| crystal | symmetry | case | theory | remark | formation energy [eV/atom] |
|---|---|---|---|---|---|
| Ag1 Al2 Ti1 | P4/mmm | - | PET-OMAD-S (machine-learned potential) | - | -0.28 |
| 1T-TaS2 | P-3m1 | nanosheet, 1-layer slab | rev-vdW-DF2 | doubtful: it includes the strain energy of another functional's geometry | -1.10 |
| Ca4 Cd1 O5 | Immm | - | PBE | doubtful: it includes the strain energy of another functional's geometry | -2.57 |
| F1 H3 Na4 | Pm-3m | - | PBEsol | - | -0.83 |